DFT results

C10H12N2O8S2 (#2), (001) biaxial strain, ε = +2%; HSE06+D3; computed band gap 5.1 eV